Calculated properties

At the r²SCAN-L level, a (110)-oriented surface of cubic CuInMgPt (space group F-43m) (11.2 Å slab) shows a density of states within about 0.2 eV of the Fermi energy of 0.361 states/eV per atom.
At the WC level, a (111)-oriented surface of L12 Pt3Sn (6.9 Å slab) shows a density of states within about 0.2 eV of the Fermi energy of 0.916 states/eV per atom.
At the GGA-PBEsol level, trigonal GeS2Sc3 (space group P-3m1) shows a density of states within about 0.2 eV of the Fermi energy of 0.457 states/eV per atom.
At the GGA-PBEsol level, a (100)-oriented surface of tetragonal Ge3Ru4V (space group I4/mmm) (8.4 Å slab) shows a density of states within about 0.2 eV of the Fermi energy of 0.420 states/eV per atom and a maximum site-projected spin moment of 0.000 Bohr magnetons.
At the HSE level, hexagonal Co3Ni (space group P6_3/mmc) (remark: doubtful: the cells may be in different spin or electronic states, so their differences needn't come from the stated change) shows a density of states within about 0.2 eV of the Fermi energy of 0.369 states/eV per atom, an electron spin polarization in an energy window around EF of -50.29 % and a maximum site-projected spin moment of 2.037 Bohr magnetons.
According to r²SCAN, the (100) surface of RuPd2NiGe2 (space group P42/nmc) (7.3 Å film) has a density of states within about 0.2 eV of the Fermi energy of 0.535 states/eV per atom.
According to HSE, a (11-20)-oriented surface of rhombohedral AgLaMgPd (space group R3m) (9.3 Å slab) has a density of states within about 0.2 eV of the Fermi energy of 0.427 states/eV per atom.
At the TM level, a (10-11)-oriented surface of rhombohedral Co2Ni2Pd (space group R-3m) (8.8 Å slab) shows a density of states within about 0.2 eV of the Fermi energy of 1.185 states/eV per atom, an electron spin polarization in an energy window around EF of -69.24 % and a maximum site-projected spin moment of 1.938 Bohr magnetons.
At the r²SCAN+SOC level, the (010) surface of HfNb2P (space group Cmcm) (9.8 Å film) shows a density of states within about 0.2 eV of the Fermi energy of 0.779 states/eV per atom.
At the HISS level, the (11-20) surface of Ba2IrNiZn6 (space group R-3m) (13.2 Å film) shows a density of states within about 0.2 eV of the Fermi energy of 0.320 states/eV per atom.
According to r²SCAN, the (110) surface of Ta6Ru5Rh (space group C2/m) (8.1 Å film) has a density of states within about 0.2 eV of the Fermi energy of 0.788 states/eV per atom.
At the r²SCAN+D3(BJ)+SOC level, a (311)-oriented surface of cubic tellurium (space group Pm-3m) (10.5 Å slab) shows a density of states within about 0.2 eV of the Fermi energy of 0.471 states/eV per atom.